At the transition-state theory on rev-vdW-DF2//r2SCAN+rVV10 level, the etch step Br2(g) → Br (on its neighbour Si) + Br (on the site's own Si), with the surface's Si-Si parted (the first reaction of Br2 near the Si-Si back bond of (*Si)2(*SiH)SiH) on Si(100)-(2×1) slab fully H-capped at the dimers, one H per dimer atom (periodic surface cell, 1.18 nm² in area) (remark: r2SCAN+rVV10 missed its lab check on barriers; another bond may react more easily) shows a log10 of the rate of crossing the barrier in s⁻¹ (from the gas at 1 Torr, per free site, 25 °C) of 1.9, a log10 of the rate of crossing the barrier in s⁻¹ (from the gas at 1 Torr, per free site, 250 °C) of 2.1, a log10 of the rate of crossing the barrier in s⁻¹ (from the gas at 1 Torr, per free site, 600 °C) of 2.3, a log10 of the rate constant of crossing the barrier in s⁻¹ (from the adsorbed state, 25 °C) of 6.2, a log10 of the rate constant of crossing the barrier in s⁻¹ (from the adsorbed state, 250 °C) of 8.9 and a log10 of the rate constant of crossing the barrier in s⁻¹ (from the adsorbed state, 600 °C) of 10.3.